{"formula": "monoclinic HfO2", "sg": "P21/c", "case": "F on O's site next to Mg on Hf's site, charge -1, on the O site with 3 Hf at 2.04 to 2.14 Å", "xc": "r2SCAN meta-GGA", "average Bader charge of 2 O atoms 3.6 Å from the defect center [e]": -1.30, "Bader effective charge of an individual O atom at a distance of 3.7 Å from the defect center [e]": -1.36}
{"formula": "alpha-quartz SiO2", "sg": "P3221", "case": "interstitial Si, charge +4", "xc": "r2SCAN meta-GGA", "average Bader charge of 4 O atoms 3.8 Å from the defect center [e]": -1.65, "Bader effective charge of an individual Si atom at a distance of 4.4 Å from the defect center [e]": 3.22, "average Bader charge of 2 Si atoms 4.9 Å from the defect center [e]": 3.21}
{"formula": "monoclinic zirconium(IV) oxide", "sg": "#14", "case": "O-site S (SO), net charge 0, at the O lattice position having 3 Zr atoms 2.05 to 2.16 Å away", "xc": "r2SCAN meta-GGA", "average Bader charge of 3 O atoms 3.0 Å from the defect center [e]": -1.35, "Bader effective charge of an individual Zr atom at a distance of 3.0 Å from the defect center [e]": 2.65, "Bader effective charge of an individual O atom at a distance of 3.1 Å from the defect center [e]": -1.30, "Bader effective charge of an individual Zr atom at a distance of 3.2 Å from the defect center [e]": 2.67, "Bader effective charge of an individual O atom at a distance of 3.3 Å from the defect center [e]": -1.30, "Bader effective charge of an individual Zr atom at a distance of 3.4 Å from the defect center [e]": 2.66}
{"formula": "Si(100)-(2×1), with one F on each dimer atom", "case": "O atom (in OH; bonded to H, and to Si of the surface; donating an H bond to O) of reacted H2O2 (split into 2 × OH (on Si)), coverage 0.85 per nm²", "xc": "r2SCAN on r2SCAN+rVV10 geometries", "remark": "other products may be lower", "ground-state Bader charge of O [e]": -1.48, "q_Bader(O) with the core hole (hole charge included) [e]": -0.85, "increase in the adsorbate's Bader electron population with the core hole (an overestimate of the charge transfer)": 0.25}
{"formula": "amorphous InGaZnO4 with 6.9 OH per nm²", "case": "O atom (in HMoO3; bonded to Mo, and to Ga of the surface) of the adsorbed product of the step O-MoO2Cl* + H2O → O-MoO2(OH)* + HCl (earlier: MoO2Cl2 binds at O-H and loses Cl as HCl), coverage 0.86 per nm²", "xc": "r2SCAN on r2SCAN+rVV10 geometries", "remark": "one small patch, and a learned potential made the glass; the surface is metastable, as it has a lower form; the product may have lower forms", "ground-state Bader charge of O [e]": -0.97, "q_Bader(O) with the core hole (hole charge included) [e]": -0.62, "increase in the adsorbate's Bader electron population with the core hole (an overestimate of the charge transfer)": 0.32}
{"formula": "hafnium zirconate", "sg": "#7", "case": "Hf-site Al next to Hf-site Al (AlHf–AlHf), -2 charge state, polar o-phase, Hf and Zr ordered on alternate (001) planes", "xc": "r2SCAN meta-GGA", "average Bader charge of 2 O atoms 2.8 Å from the defect center [e]": -1.43, "Bader effective charge of an individual O atom at a distance of 2.9 Å from the defect center [e]": -1.42, "Bader effective charge of an individual O atom at a distance of 3.2 Å from the defect center [e]": -1.42, "Bader effective charge of an individual Zr atom at a distance of 3.4 Å from the defect center [e]": 2.66, "Bader effective charge of an individual O atom at a distance of 3.5 Å from the defect center [e]": -1.31, "mean Bader charge on the 2 O atoms in the lower-valued of 2 groups at 3.7 Å from the defect centre [e]": -1.41}
{"formula": "hydroxylated α-Al₂O₃(0001) surface with 15.3 bridging OH groups per nm²", "case": "surface O atom (bonded to 2 Al, and to Si of the adsorbate; 0.1 Å above the adsorbate-free surface's top heavy atom; one of 2 alike) beside the adsorbed product of the step O-H* + O-SiHCl2* → (O)2SiHCl* + HCl (earlier: SiHCl3 binds at O-H and loses Cl as HCl), coverage 0.73 × 10¹⁴ cm⁻²", "xc": "r2SCAN on r2SCAN+rVV10 geometries", "remark": "the product may have lower forms", "ground-state Bader charge of O [e]": -1.64, "q_Bader(O) with the core hole (hole charge included) [e]": -0.94, "highest minus lowest initial-state O 1s core-level shift (CLS) among like atoms [eV]": 0.11}
{"formula": "hydroxylated (111) surface of bixbyite-type In₂O₃ with a bridging OH coverage of 3.4 nm⁻²", "case": "surface O atom (bonded to In, and to Hf of the adsorbate; accepting an H bond from O; 0.7 Å above the adsorbate-free surface's top heavy atom) beside the adsorbed product of the step O-H* + Hf(NEtMe)4 → O-Hf(NEtMe)3* + HNEtMe, coverage 0.56 × 10¹⁴ cm⁻²", "xc": "r2SCAN on r2SCAN+rVV10 geometries", "remark": "the product may have lower forms", "ground-state Bader charge of O [e]": -1.24}
{"formula": "beta-gallium sesquioxide", "sg": "#12", "case": "vacant O site next to O-site S (VO–SO), charge +2, on the O site with 4 Ga at 1.87 to 2.07 Å and the O site with 3 Ga at 1.84 to 1.94 Å, atom: O with 4 Ga at 1.88 to 2.06 Å, 4.6 Å from the defect", "xc": "r2SCAN meta-GGA", "ground-state Bader charge of O [e]": -1.30, "Δq_Bader(O) relative to the pristine bulk [e]": 0.00}
{"formula": "bare wurtzite ZnO(101̄0) surface", "case": "surface O atom (bonded to 3 Zn, and to Mo of the adsorbate; 0.1 Å above the adsorbate-free surface's top heavy atom; O-Zn 2.08 to 2.12 Å, O-adsorbate Mo 1.96 Å) beside the adsorbed product of the step MoO2Cl2 → MoO2Cl* + Cl*, coverage 0.75 × 10¹⁴ cm⁻²", "xc": "r2SCAN on r2SCAN+rVV10 geometries", "remark": "the product may have lower forms", "ground-state Bader charge of O [e]": -1.20, "q_Bader(O) with the core hole (hole charge included) [e]": -0.78}
{"formula": "Si0.5Ge0.5(100), with OH on each dimer's Si and H on its Ge, on alternate sides of the row", "case": "O atom (in ClMoO2; bonded to Mo; accepting an H bond from O; one of 2 alike) of the adsorbed product of the step O-H* + MoO2Cl2 → O-MoO2Cl* + HCl, coverage 0.82 per nm²", "xc": "r2SCAN on r2SCAN+rVV10 geometries", "remark": "one random arrangement of the alloy; the product may have lower forms; less sure, as electrons probably drifted into a level that the hole pulls down", "q_Bader(O) with the core hole (hole charge included) [e]": -0.58, "increase in the adsorbate's Bader electron population with the core hole (an overestimate of the charge transfer)": 0.51}